Q: What does HSE06 give for double perovskite Ba2MgWO6 (Fm-3m)?
A: The calculated energy gap is 4.34 eV.